When CaPd2Sn [Fm-3m] is calculated with r²SCAN, the elastic shear modulus is 29 GPa and the modulus of elasticity in tension is 80 GPa.

When Zr5In7Al5Sn3 [F222] is calculated with LDA, the elastic shear modulus is 69 GPa and the modulus of elasticity in tension is 169 GPa.

When Sr5La2Pd17 [Cmm2] is calculated with r²SCAN, the elastic shear modulus is 32 GPa and the modulus of elasticity in tension is 87 GPa.

We ran r2SCAN+D4 on Hf2C [R-3m] and found that its elastic shear modulus is 57 GPa and its modulus of elasticity in tension is 151 GPa.